Computed values

[r2SCAN] a-InGaZnO4, Ga atom (bonded to 4 O at 1.80 to 1.89 Å), defect-free, melt-quenched sample 6 (remark: such values missed their lab check; a learned potential made the glass): ⁷¹Ga quadrupole coupling constant (C_Q) = -18.4 MHz, electric field gradient asymmetry parameter = 0.54
[HSE06] wurtzite AlN, P at the N position, energetically preferred configuration in each charge state (remark: not checked against measurements): algebraically smallest eigenvalue of Pij, the elastic dipole tensor, in the +1 charge state with EF at the valence-band edge (positive if the crystal expands) = 18.5 eV, elastic dipole tensor, middle principal component, q = +1, EF at VBM, positive if the defect expands the lattice = 19.0 eV, largest elastic dipole eigenvalue at charge +1, Fermi energy at the valence-band maximum (positive if the lattice expands) = 19.0 eV
[ωB97M-V//r²SCAN+rVV10] amorphous SiO2 with 4.1 OH per 100 Å² of surface, reaction O-H* + Ru(dmbd)(CO)3 → O-Ru(CO)3(dmbd·H)* (Ru(dmbd)(CO)3 = tricarbonyl(2,3-dimethylbutadiene)ruthenium) at a full inhibitor layer of butylphosphonic acid (bound by BuPO3H2 + OH* → PC4H10O3* + H2O; 3.4 per nm²), less one molecule per cell,, simulation cell cross-section 1.45 nm² (remark: not checked against measurements; one patch of a glass that a learned potential made; the slab has a lower form): adsorbed-product state energy with respect to the isolated reactants = 0.20 eV
[r²SCAN+rVV10//PBE0-D3(BJ)] gas-phase reaction cyclo[CH(CH3)CH2CH2CH2CH2] → cyclo[CH(CH3)CH2CH2CHCH] + H2 (remark: not checked against measurements): molar reaction enthalpy at 298 K = 117.6 kJ mol⁻¹
[LAK on r²SCAN geometries] amorphous In-Ga-Zn oxide (In:Ga:Zn = 4:1:1), O atom (bonded to 3 In; to 4 In without the defect; 2.83 Å from the defect) at interstitial H (charge -1; as a hydroxyl; nearest metals In at 2.6 Å, In at 2.6 Å, Zn at 2.7 Å, In at 2.8 Å and In at 2.8 Å) (remark: such values missed their lab check; a learned potential made the glass; metals trap two of the electrons, and in HSE06 such forms are almost never as stable as charge +1; the sign means little, as η is near 1): ¹⁷O quadrupolar coupling constant C_Q = 3.42 MHz
[r2SCAN] the Si-terminated fluorite NiSi2(111) / 4 atomic planes of hcp Ru(0001) / Si-terminated fluorite NiSi2(111) junction, listed from the bottom up, matched at 7:13:7 surface cells, strained by up to 2.2%, each crystal's close-packed rows turned from the last one's by 5° then 5°, the two leads aligned (remark: an idealized interface): interlayer spacing (between the Ru and the upper NiSi2) = 1.88 Å, shortest distance from Ru atoms in the ruthenium layer to Si atoms in the upper NiSi2 = 2.26 angstrom, shortest distance from Ru atoms in the ruthenium layer to Ni atoms in the upper NiSi2 = 2.76 angstrom
[r²SCAN+rVV10] ZrCl4 adsorbed on fluorinated rutile TiO2(110), with 5.2 terminal F and 5.2 bridging F per nm², coverage 0.87 per nm², intact (remark: not checked against measurements; depends on the slab's thickness; the surface is metastable, as it has a lower form): adsorption energy E_ads (negative = exothermic) = -0.71 eV
[transition-state theory on rev-vdW-DF2//r²SCAN+rVV10] clean Ru(0001), reaction Ru(EtCp)2 → C14H17Ru* + H* (by C-H scission; Ru(EtCp)2 = bis(ethylcyclopentadienyl)ruthenium) at a full inhibitor layer of butanethiol (bound by BuSH → C4H9S* + ½ H2; 5.7 per nm²), less one molecule per cell,, supercell area 1.57 nm², p_gas = 10 Pa (remark: not checked against measurements; an unconfirmed saddle; assumes that the H is carried off; with estimated vibrations): log10 of the net rate per site in s⁻¹ at 150 °C, ignoring competing reactions = -5.4, log10 of the net rate per site in s⁻¹ at 250 °C, ignoring competing reactions = -4.7, log10 of the net rate per site in s⁻¹ at 350 °C, ignoring competing reactions = -4.1
[r²SCAN+rVV10 with HSE06 band edges] monoclinic As2Se3 (P21/c, #14), Ge at the As position, 4e Wyckoff site, 3 Se neighbours, mean distance 2.42 Å (remark: a charge may not be stable; such peaks were too low in GaN; this method missed its lab check on levels): PL peak position for radiative electron capture by the 0 charge state = 0.75 eV
[PBEsol] tetragonal ZrO2:Ti (P42/nmc, Ti at 6.25% of cations), epitaxially strained to the (001) plane of the polar phase at 0% biaxial strain, in its own lowest-energy orientation, single Zr30Ti2O64 SQS (remark: not checked against measurements): average high-frequency dielectric constant ε∞ = 5.61
[rev-vdW-DF2] adsorbed Al(CH3)Cl on Rh(211) (remark: some starts fell apart, so it may be short-lived): d(Al_ads–Rh_surf), shortest = 2.50 angstrom, d(C_ads–Rh_surf), shortest = 2.13 angstrom, d(Cl_ads–Rh_surf), shortest = 2.49 angstrom, length of the Al–C bond in the adsorbed state = 2.38 angstrom, longest C-H bond length in the adsorbate = 1.12 angstrom, length of the Al–Cl bond in the adsorbed state = 2.28 angstrom
[r²SCAN ΔSCF on r²SCAN+rVV10 geometries] clean Ir(111), F atom (bonded to C; one of 3 alike) of intact adsorbed CF3, 0.98 nm⁻² coverage (remark: not checked against measurements): F 1s core-level shift (CLS) from F bound to H in gas-phase HF after conversion to the vacuum scale by adding the adsorbate-free surface's work function = -3.20 eV, F 1s CLS in the initial-state approximation, relative to F bonded to H in gas-phase HF, after addition of the adsorbate-free slab's work function = 0.92 eV, final-state effect on the F 1s core-electron binding energy shift from F bonded to H in gaseous HF, with energy scales aligned by adding the adsorbate-free surface's work function = -4.12 eV
[r²SCAN+rVV10] Si27C18O45H54 model of organosilicate glass (SiCOH) with a methyl-to-silicon ratio of 2:3, reaction Si-CH3 + CH3OH → Si-OCH3 + CH4 of one molecule with one Si-CH3 bond, a single 1.83 Å bond, picked for its low TS energy, between the attacked Si (bound to 3 O, 1 C) and the leaving C (bound to 3 H, 1 Si, angles to the bond 111°, 111°, 111°) (remark: not checked against measurements; the glass is a bond-switching model): energy of the pre-reaction complex relative to the gas-phase molecule and the bare glass = -0.57 eV
[HSE06] a-Al2O3 on a-In3GaZn2O8, O atom (bonded to 1 H at 1.00 Å, 1 Ga at 1.87 Å and 1 Zn at 1.97 Å; bonded to the added H; 2.5 Å into the amorphous In3GaZn2O8 from the interface) at an O vacancy with added 2 H (charge +4; 0.3 Å into the amorphous In3GaZn2O8 from the interface) in a stack (remark: one small model of the interface; includes a wider rearrangement of the stack; the passivant doesn't stay bonded at the defect; a lower structure may be missing): ground-state intrinsic atomic orbital charge q_IAO of O = -0.90 e
[PBE0-D3(BJ)/SMD//B3LYP-D4] aqueous Zr(OH)3-OZr(OH)3 + OH⁻ reaction (Zr–O cleavage, ZrO2 cluster model), hydrolysis reaction, 3 additional explicit waters, etchant concentration 1 mol/L (remark: this method missed its lab check; the change with temperature is unreliable; the metal has fewer neighbors than in many solids, so may react far more easily than its film; the metal may hold too few waters; ωB97M-V's barriers on metals are below measured ones; forms with a further bridge, which can be much lower, were left out): per-bond log10 TST rate (rate in s⁻¹) for 1 M etchant at T = 80 °C = 6.7
[r2SCAN] one H trapped in an O vacancy in amorphous Ga2O3, Ga-bound H in charge state -1, bond length 1.53 Å, min. H···O separation 2.65 Å (remark: a learned potential made the glass; this method's wavenumbers just missed their lab check): ω_max of H (harmonic) = 2067 cm⁻¹, net charge on H by Bader partitioning = -0.41 e